First-principles data

In2GaAlO6 in P-6m2, neutral Al-on-In antisite, 30-atom cell, from the pure elements; RPBE (remark: doubtful: it includes the strain energy of another functional's geometry); E_form -3.73 eV
SnGeSi2O8 in Cmm2, neutral tin antisite on the silicon site (SnSi) (site 1 of 2), 24-atom simulation cell, with respect to the elemental phases; GGA-PBEsol (remark: doubtful); E_form 4.23 eV
HfZrN2 in P-6m2, neutral Hf vacancy, 36-atom cell, from the pure elements; GGA-PBEsol; E_form 4.34 eV
ordered SnS1.5Te0.5 in Ima2, neutral sulfur self-interstitial (S_i), 24-atom simulation cell, with respect to the elemental phases; GGA-PBE; E_form 0.48 eV
MgO (magnesium oxide), neutral oxygen vacancy defect (VO), 54-site supercell, μ_Mg at the Mg-rich limit; MACE-MPA-0 (machine-learned potential); E_form 1.76 eV
ordered In1.5Ga0.5O3 in R3, neutral indium vacancy defect (VIn) (site 2 of 3), 40-atom simulation cell, with respect to the elemental phases; PET-OMat-S (machine-learned potential); E_form 8.08 eV
body-centered cubic Li, neutral lattice vacancy (VLi), 54-atom simulation cell, with respect to the elemental phases; GGA-PBE; E_form 0.56 eV; vs experiment: Li (Im-3m): vacancy formation energy 0.48 eV (high end of differing experimental values)
GeSiO4 in P21, neutral O vacancy (site 4 of 4), 24-atom cell, from the pure elements; LAK (remark: doubtful: it includes the strain energy of another functional's geometry); E_form 4.15 eV
Mg2Hg3STe4 in Cm, neutral sulfur antisite on the tellurium site (STe) (site 2 of 4), 30-atom simulation cell, with respect to the elemental phases; r²SCAN (remark: doubtful: it includes the strain energy of another functional's geometry); E_form -0.03 eV
H-phase Ti2AlN, neutral aluminum vacancy defect (VAl), 32-atom simulation cell, with respect to the elemental phases; GGA-PBE; E_form 3.11 eV
InGaAl2O6 (indium gallium aluminum oxide) in R3, neutral gallium antisite on the aluminum site (GaAl) (site 2 of 2), 40-atom simulation cell, with respect to the elemental phases; optB88-vdW (remark: doubtful: it includes the strain energy of another functional's geometry); E_form 3.51 eV
ordered Sb2Te2.5Se0.5 in P1, neutral hydrogen at an interstitial site (H_i), 30-atom simulation cell, with respect to the elemental phases; r²SCAN (remark: doubtful: it includes the strain energy of another functional's geometry); E_form 1.14 eV
FeSbO4 in Cmmm, neutral oxygen vacancy defect (VO) (next to 2 Fe and 1 Sb), 24-atom simulation cell, with respect to the elemental phases; r²SCAN (remark: doubtful: it includes the strain energy of another functional's geometry); E_form 3.46 eV
Ge3N4 in I-43d, neutral nitrogen vacancy defect (VN), 28-site supercell, μ_N at the N-rich limit; MACE-MPA-0+D3(BJ) (machine-learned potential); E_form 1.95 eV
Cd5Zn5S2Te8 in P1, neutral Zn interstitial, 40-atom cell, from the pure elements; PBE+D3 (remark: doubtful: it includes the strain energy of another functional's geometry); E_form 1.49 eV
HfTa2C3 (hafnium tantalum carbide) in P-3m1, neutral tantalum vacancy defect (VTa), 24-atom simulation cell, with respect to the elemental phases; WC (remark: doubtful: it includes the strain energy of another functional's geometry); E_form 6.03 eV
SnGeO4 in Pnc2, neutral O vacancy (next to 1 Ge and 2 Sn), 24-atom cell, from the pure elements; r²SCAN; E_form 4.26 eV
LaSi2TaO8 in I-4m2, neutral O vacancy (site 1 of 2), 36-atom cell, from the pure elements; SevenNet-l3i5+D3(BJ) (machine-learned potential); E_form 5.32 eV
tetragonal SrTiO3 in I4/mcm, neutral strontium vacancy defect (VSr), 40-atom simulation cell, with respect to the elemental phases; GGA-PBE (remark: doubtful: it includes the strain energy of another functional's geometry); E_form 8.28 eV
SnSi7C8 in Pm, neutral Si vacancy (site 4 of 7), 32-atom cell, from the pure elements; r²SCAN; E_form 7.08 eV
Zn3InAlO6 (zinc indium aluminum oxide) in R3m, neutral oxygen self-interstitial (O_i), 33-atom simulation cell, with respect to the elemental phases; PBE+D3(BJ) (remark: doubtful: it includes the strain energy of another functional's geometry); E_form 2.01 eV
ordered Hf0.5Zr0.5Se2 in P-3m1, neutral zirconium self-interstitial (Zr_i), 24-atom simulation cell, with respect to the elemental phases; rev-vdW-DF2 (remark: doubtful: it includes the strain energy of another functional's geometry); E_form -1.21 eV
ordered Hf0.5Zr0.5O2 in P-4m2, neutral hafnium vacancy defect (VHf), 24-atom simulation cell, with respect to the elemental phases; GGA-PBEsol; E_form 16.76 eV
ZnAl2SiO6 in P-3m1, neutral aluminum antisite on the zinc site (AlZn), 40-atom simulation cell, with respect to the elemental phases; PBE+D3(BJ) (remark: doubtful); E_form -3.16 eV
Hf3ZrS8 in P-3m1, neutral S vacancy (site 2 of 4), 36-atom cell, from the pure elements; r²SCAN (remark: doubtful: it includes the strain energy of another functional's geometry); E_form 3.65 eV
CaMnSi (calcium manganese silicide) in P4/nmm, neutral manganese vacancy defect (VMn), 24-atom simulation cell, with respect to the elemental phases; SevenNet-0 (machine-learned potential); E_form 0.94 eV
marcasite FeS2 in Pnnm, neutral hydrogen at an interstitial site (H_i), 48-site supercell, μ_Fe at the Fe-rich limit; PET-OMat-S (machine-learned potential); E_form 1.36 eV
B2 ZnAg, neutral boron at an interstitial site (B_i), 32-site supercell, μ_Ag at the Ag-rich limit; GGA-PBE; E_form 2.52 eV
2H-CuGaO2 in P63/mmc, neutral copper antisite on the gallium site (CuGa), 32-atom simulation cell, with respect to the elemental phases; PET-OMat-S (machine-learned potential); E_form 3.13 eV
Pt-Al compound Pt2Al3 in P-3m1, neutral platinum vacancy defect (VPt), 45-site supercell, μ_Al at the Al-rich limit; r²SCAN; E_form 0.58 eV
SiO2 in P1, neutral oxygen vacancy defect (VO) (site 4 of 8), 24-site supercell, μ_O at the O-rich limit; GGA-PBE (remark: doubtful); E_form 5.51 eV
ordered PbS0.5Se0.5 in R-3m, neutral sulfur vacancy defect (VS), 28-atom simulation cell, with respect to the elemental phases; revPBE (remark: doubtful: it includes the strain energy of another functional's geometry); E_form 1.38 eV